DFT results

At the DFT (PBEsol) level, S substituting for Cl in CsICl6 (R-3m) (1 in 24) shows a total spin magnetic moment of the cell of 1 Bohr magnetons and a largest atomic spin magnetic moment of 0.643 Bohr magnetons.

At the MS-B86bl level, a neutral H interstitial in Ba2Mg2Sb3 (P-1) (28-atom cell) shows a total spin magnetic moment of the cell of 1.001 Bohr magnetons and a largest atomic spin magnetic moment of 0.110 Bohr magnetons.

At the vdW-DF2 level, a neutral silver-site vacancy in Ag₂BaF₈ (I422) (33-atom simulation cell) shows a total spin magnetic moment of the cell of 2.999 Bohr magnetons and a largest atomic spin magnetic moment of 0.664 Bohr magnetons.

According to DFT (LDA), cadmium at the thallium position in TlRbI₂ (R3̄m) (1/7 substitution) has a total spin magnetic moment of the cell of 0.987 Bohr magnetons and a largest atomic spin magnetic moment of 0.293 Bohr magnetons.

At the DFT (PBEsol) level, a neutral Cu vacancy in CuFeI4 (C2) (36-atom cell) (remark: doubtful) shows a total spin magnetic moment of the cell of 0.000 Bohr magnetons and a largest atomic spin magnetic moment of 3.401 Bohr magnetons.

According to DFT (PBEsol), neutral interstitial rubidium in Mn₃Rb₂S₄ (C2/m) (36-atom simulation cell) (remark: not the ground state) has a total spin magnetic moment of the cell of 59 Bohr magnetons and a largest atomic spin magnetic moment of 4.156 Bohr magnetons.

According to N12, arsenic at the sulfur position (site 2 of 3) in Cd₅S₃Te₂ (Cm) (1/9 substitution) (remark: doubtful: the moment doesn't fit the electron count, so bands are partly filled on this k-mesh) has a total spin magnetic moment of the cell of 0.553 Bohr magnetons and a largest atomic spin magnetic moment of 0.097 Bohr magnetons.

According to N12, Ir substituting for Pt in PtAgO2 (C2/m) (1 in 6) (remark: doubtful: the moment doesn't fit the electron count, so bands are partly filled on this k-mesh) has a total spin magnetic moment of the cell of 0.694 Bohr magnetons and a largest atomic spin magnetic moment of 0.296 Bohr magnetons.